optB88-vdW gives LuAgSSe (space group R-3m) (-3% biaxial strain in the (11-20) plane) a calculated band gap of 1.3 eV.
r2SCAN+SOC gives MgLi2SiTe4 (space group I-42m) (-2% uniaxial strain along [100]) a calculated band gap of 1.6 eV.